Calculated properties

Crystal; System; Functional; Remark; Energy barrier for migration along [010] of the pair formed by Ta on a Mo site and a Mo vacancy [eV]; Energy barrier for migration along [-100] of the pair formed by Ta on a Mo site and a Mo vacancy [eV]
Ta diffusion along the coincidence interface of Mo(001) with TiN(001); 8:9 heterointerface supercell, azimuthal angle 45°, misfit strain of -0.7% and -0.7% accommodated in TiN; RPBE; "the same calculation in r2SCAN missed its lab check; an idealized interface"; 1.82; 1.82